Simulation summary

We ran PBEsol on Mn migration along the Ti-terminated Cu(111)/TiN(111) coincidence interface (4:3 lattice match, 30° rotation, strains of -2.4% and -2.4% in TiN) (remark: the same calculation in r2SCAN missed its lab check; an idealized interface) and found that its substitutional Mn energy relative to the most stable Mn site there is 0.00 eV and its relative energy of the substitutional Mn–vacancy pair on Cu sites, referenced to the most stable Mn state there is 1.06 eV. When Mn grain boundary diffusion along the Σ9 (221)[1-10] symmetric tilt boundary in fcc Cu is calculated with RPBE (remark: the same calculation in r2SCAN missed its lab check), the substitutional Mn energy relative to the most stable Mn site there is 0.00 eV, the relative energy of the substitutional Mn–vacancy pair on Cu sites, referenced to the most stable Mn state there is 0.26 eV and the ΔE of the Mn interstitial or interstitialcy vs. the most stable Mn configuration there is 0.80 eV.